Simulation summary

oxygen-vacancy–nitrogen complex near the interface of an amorphous Al2O3 film on amorphous In3GaZn2O8, 2.6 Å into the amorphous In3GaZn2O8 from interface 1 by HISS (remark: one site in one model; a metastable level in HSE06; includes a wider rearrangement of the stack; the same calculation in HSE06 missed its lab check) => (0/-1) charge transition level above the VBM of amorphous In3GaZn2O8 1.92 eV
V_O defect in the interface region of a-HfO2 on a-In3GaZn2O8, 0.8 Å into the amorphous HfO2 from interface 1 by HSE (remark: one site in one model; one charge is only metastable; the defect moves or rebonds away from this site; a lower structure may be missing; this method missed its lab check) => (+2/0) charge transition level above the VBM of amorphous In3GaZn2O8 3.86 eV